gas-phase ion-pair formation e⁻ + TiF4(SMe2) → TiF3(SMe2)⁺ + F⁻ + e⁻ by ωB97M-V//ωB97X-D3(BJ) (remark: not checked against measurements) -> thermodynamic threshold (T = 0 K) 9.06 eV
gas-phase dissociative electron attachment e⁻ + HfCpF → HfF⁻ + Cp by r2SCAN-D4//ωB97X-D3(BJ) (remark: not checked against measurements) -> thermodynamic threshold (T = 0 K) 4.09 eV
pseudomorphic Au/V(100), 2 ML film by r2SCAN+rVV10 (remark: the slab's magnetism may be an artefact) -> work function 5.01 eV, shortest distance between the first layer and substrate V atoms 2.72 Å, mean Bader charge per first-layer atom -0.54 e, magnitude of the Hirshfeld spin moment per top-layer atom 0.00 μ_B, d-band center of the top layer relative to the Fermi level -3.57 eV
reaction Ni(CH3CH(CH3)NCHCHNC(CH3)CH3)(iPr-dad)* → Ni(iPr-dad)* + CH3CH(CH3)NCHCHNC(CH3)CH3* on Ni/Si-terminated NiSi(111), iPr-dad: 1,4-diisopropyl-1,4-diazabutadiene by rev-vdW-DF2 (remark: this method missed its lab check; close to its periodic image, so may depend on the cell's size; the barrier may be far too high, as the path may not begin at the reactant's lowest pose; no saddle was found on the path) -> barrier along the proposed path, relative to the adsorbed reactant 0.79 eV
polar orthorhombic (Pca21) ZrO2, (001) film, biaxial strain ε = -3%, uniform switching, tetragonal pathway by r2SCAN+rVV10 (remark: this method missed its lab check; real films switch at far lower fields) -> Ec,int from the path's maximum slope, forward direction 12.6 MV/cm, intrinsic Ec from the steepest slope of the path (backward) 12.7 MV/cm
WSi2 (I4/mmm), (100) surface, axes: 3.2 × 3.2 × 7.9 Å by optB88-vdW//rev-vdW-DF2 (remark: not checked against measurements) -> surface energy per unit area 2.66 J/m2
hydroxylated m-HfO2(-111) with 2.3 terminal and 2.3 bridging OH groups per nm², band of the skeletal bend at Hf bonded to six O (mixed with the skeletal bend at Mo bonded to five C and O; skeletal bend at Hf bonded to seven O; one mode per cell) at the reacting site after the step Mo(CO)6 → Mo(CO)5* + CO, cell area 1.3 nm² by r2SCAN+rVV10 (remark: not checked against measurements; the product may have lower forms; less sure, as it couples to atoms that were held) -> IR intensity per cell with the field normal to the surface 2.2 km/mol
Cu/Cu(111), single adatom at a B-type step with alternating Cu and Bi edge atoms by DFT (PBEsol) (remark: the same calculation in r2SCAN+rVV10 missed its lab check on barriers; the adatom is metastable, as it's lower once it enters or rearranges the surface; it may sink or react before it hops; the added element's arrangement is assumed) -> upper-terrace surface diffusion activation energy, hop mechanism 0.066 eV, E_hop for descent over the step (from the upper edge) 1.205 eV, Ehrlich-Schwoebel (ES) barrier, hopping mechanism, as descent saddle minus terrace saddle 1.139 eV, Ea for step descent by exchange (initial state at the upper step edge) 0.213 eV, Ehrlich-Schwoebel (ES) barrier, exchange mechanism, as descent saddle minus terrace saddle 0.147 eV
corundum (Al2O3), copper atom occupying an aluminum lattice site, charge -2, atom: O with 3 Al at 1.78 to 1.87 Å and 1 Cu at 1.93 Å, 1.9 Å from the defect by r2SCAN ΔSCF (remark: such values missed their lab check) -> O 1s BE shift vs. pristine crystal -1.40 eV, O 1s BE shift due to initial-state effects, relative to the perfect lattice -1.36 eV, final-state term of the O 1s CLS (referenced to the defect-free bulk) -0.04 eV
diamond cubic Si (Fd-3m), Se on Si's site, charge +1, spin 1/2, about Td symmetry, nucleus: Si with 4 Si at 2.34 to 2.36 Å, 2.34 Å from the atom with the most spin, mean of 12 alike by HSE06 hybrid DFT (remark: the isotropic part lacks core polarization) -> ²⁹Si HFC Axx (principal value of smallest magnitude) 5.02 MHz, middle principal silicon-29 HFC value by magnitude 5.03 MHz, ²⁹Si A-tensor eigenvalue of greatest magnitude 5.71 MHz
SiO2 layer on the 4H-SiC(1-100) surface, Si atom (bonded to 3 O at 1.62 to 1.63 Å and 1 C at 1.87 Å; 0.5 Å into the amorphous SiO2 from the interface) in a stack by r2SCAN ΔSCF on HSE06 geometries (remark: atoms' shifts narrowly missed their lab check; one small model of the interface; the frozen core made Si's shifts 12% too large in test molecules; includes this model's interface dipole) -> core-level shift (CLS) of Si 2p from its mean binding energy at interior sites of the 4H-SiC 1.67 eV
amorphous In-Ga-Zn oxide (In:Ga:Zn = 5:1:6), O atom (bonded to 2 In and 2 Zn; 2.65 Å from the defect) at an O vacancy holding one H (charge -1; as H on metal; the missing O was bonded to 1 In and 3 Zn; nearest metals Zn at 1.6 Å, Zn at 1.8 Å, In at 2.0 Å, Zn at 2.2 Å and Zn at 3.1 Å) by r2SCAN meta-GGA (remark: such values missed their lab check; a learned potential made the glass; it may ionize in a larger cell; metals trap two of the electrons, and in HSE06 such forms are almost never as stable as charge +1) -> C_Q(¹⁷O) 1.99 MHz, electric field gradient asymmetry parameter 0.26
gas-phase reaction Ga(OMe)3 + H2O → Ga(OH)(OMe)2 + MeOH by transition-state theory on PBE0-D3(BJ) (remark: not checked against measurements; the saddle lies below the separated products; the reactants first form a complex; the barrier from the reactants' complex may be much higher) -> log10 of the pseudo-first-order rate constant in s⁻¹ at 100 Pa of co-reactant and 200 °C 6.5, log10 of the pseudo-first-order rate constant in s⁻¹ at 100 Pa of co-reactant and 300 °C 5.8, log10 of the pseudo-first-order rate constant in s⁻¹ at 100 Pa of co-reactant and 400 °C 5.3
gas-phase reaction Ti(OH)3⁻ → Ti(OH)2 + OH⁻ by ωB97M-V//ωB97X-D3(BJ) (remark: not checked against measurements) -> dissociation energy D_0 3.53 eV
GaN, palladium atom occupying a gallium lattice site, total spin moment of 3 μB in the 0 charge state and 2 μB in the -1 charge state by HISS (remark: this method missed its lab check) -> acceptor ionization energy (0/-1) 2.20 eV, E_CBM - E(0/-1) 1.85 eV
N on O's site in amorphous In-Ga-Zn oxide (In:Ga:Zn = 2:1:1) by HISS (remark: a learned potential made the glass; not checked against measurements, and a related check on crystals missed) -> width (standard deviation) of the distribution over sites of V_O filling energies (from half a molecule of N2, charge going from 0 to -1, EF = E_CBM) 0.59 eV, width (standard deviation) of the distribution over sites of V_O filling energies (from half a molecule of N2, charge going from +2 to -1, EF = E_CBM) 0.76 eV